AgScS<sub>2</sub> (P-3m1), Sc<sub>Ag</sub> center, in the growth that favours it most; r²SCAN with HSE06 band edges (remark: further charges may be stable); formation energy with Fermi level at valence band top (charge +2): -0.82 eV; formation energy with Fermi level at valence band top (charge +1): 0.73 eV
AuAlTe<sub>2</sub> (Ibam), Sb<sub>Te</sub> center, in the growth that favours it most; r²SCAN+rVV10 with HSE06 band edges; formation energy with Fermi level at valence band top (charge +1): 1.60 eV; formation energy with Fermi level at valence band top (charge 0): 1.73 eV; formation energy with Fermi level at valence band top (charge -1): 1.98 eV
Li<sub>4</sub>TaNb<sub>3</sub>O<sub>12</sub> (R3), Tm<sub>Li</sub> center, site 3a at 0 0 0.5, in the growth that favours it most; r²SCAN with HSE06 band edges (remark: further charges may be stable); formation energy with Fermi level at valence band top (charge +2): -6.50 eV
valentinite (antimony sesquioxide), v<sub>Sb</sub> center, in the growth that favours it most; r²SCAN with HSE06 band edges; formation energy with Fermi level at valence band top (charge +2): 3.32 eV; formation energy with Fermi level at valence band top (charge -2): 5.62 eV; formation energy with Fermi level at valence band top (charge -3): 6.21 eV